DFT results

* Al4Sb3As in P-43m, Sr on Al's site, an ordered alloy: HSE06 hybrid DFT (remark: spin-orbit coupling matters here, and is left out; not checked against measurements) (0/−) CTL above the VBM 0.42 eV, (0/−) CTL below the CBM 1.01 eV
* rhombohedral LaAlO3 in R-3c, Cu on Al's site, net spin 1 μB at charge +1 and 2 μB at charge 0: r2SCAN meta-GGA (remark: this method missed its lab check) (+/0) CTL above the VBM 0.08 eV, (+/0) CTL below the CBM 4.31 eV
* Ge4SeS3 in P-1, no. 2, Al_i, ordered alloy: DD-RSH-CAM + a hydrogenic model with r²SCAN's band mass (remark: a lower state may be missing; this method missed its lab check) (+/0) CTL above the VBM 1.54 eV, (+/0) CTL below the CBM 0.03 eV
* wurtzite AlN, P_N, total spin moment of 1 μB in the +3 charge state and 0 μB in the +2 charge state: r2SCAN meta-GGA (remark: the same atoms are lower as another defect; one charge would lose its carrier to a band; this method missed its lab check) (3+/2+) CTL above the VBM -0.16 eV, (3+/2+) CTL below the CBM 5.07 eV